DFT results

Within r²SCAN, SiO2 in #92 (α-cristobalite, shear on (011) along [100], other stresses relaxed) (remark: past the first instability in r2SCAN) is found to have a ρv² of the slowest elastic wave under 49% shear strain of -6.8 GPa.

VSi2 in #180 (C40-type, [10-10] tensile loading, transverse and shear stresses relaxed) was studied in r²SCAN, where its minimum eigenvalue of the acoustic tensor at 12.5% tensile strain equals 48.8 GPa.

Within r²SCAN, Ni3Sn4 in #12 (Ni3Sn4-type structure, axes b < c < a, β = 105°, in shear on (001) along [010], other stresses relaxed) is found to have a ρv² of the slowest elastic wave under 16.3% shear strain of 12.1 GPa.

Within r²SCAN, VAl3 in I4/mmm (D022 structure, in shear on (001) along [010], other stresses relaxed) is found to have a ρv² of the slowest elastic wave under 14% shear strain of 44.1 GPa and a ρv² of the slowest elastic wave under 21% shear strain of 11.3 GPa.

Al3Sc in #221 (L12, [110] uniaxial compression, all other stresses zero) was studied in r²SCAN, where its smallest eigenvalue ρv² of the acoustic tensor under 12% compressive strain equals 40.2 GPa and its smallest eigenvalue ρv² of the acoustic tensor under 16% compressive strain equals 12.5 GPa.

ZrN in #225 (biaxial tension, ε_xx = ε_yy, σ_zz = 0, z ⊥ (110)) was studied in r²SCAN, where its lowest Christoffel eigenvalue ρv² over all propagation directions (8% biaxial strain) equals 78.3 GPa.